Computed values

crystal	symmetry	system	functional	mean distance from N to 3 C neighbours (for the defect's N) [Å]
C	Fd-3m	NV center, -1 charge state, C_3v configuration	RPBE at r²SCAN's lattice	1.476